Computed values

Within PBEsol on HSE06 geometries, substitutional Li on the Al site neighboring substitutional Si on the Al site in wurtzite aluminum nitride (P63mc) (charge 0, spin 1/2, about C1 symmetry, nucleus: N with 4 Al at 1.89 to 1.91 Å, 2.89 Å from the atom with the most spin) is found to have a ¹⁴N isotropic hyperfine coupling constant of 2.33 MHz, a ¹⁴N anisotropic hyperfine constant b (A∥ = a + 2b) of 2.61 MHz, a ¹⁴N nuclear quadrupole coupling constant of 0.23 MHz and a Voronoi atomic spin population ρ of 0.049 electrons.